When NaInS2 (P-3m1) is calculated with DFT-r2SCAN, the lattice thermal conductivity at 300 K, averaged over x, y and z is 3.338 W/mK, the κph(300 K) perpendicular to the c axis is 3.870 W/mK, the κph ∥ c at 300 K is 2.275 W/mK and the κl,avg (300 K, no isotope scattering) is 3.342 W/mK.

We ran PET-OMat-S (machine-learned potential) on SnGe₃O₈ (C2/m) and found that its lattice thermal conductivity at 300 K, averaged over x, y and z is 17.04 W/mK and its κl,avg (300 K, no isotope scattering) is 17.60 W/mK.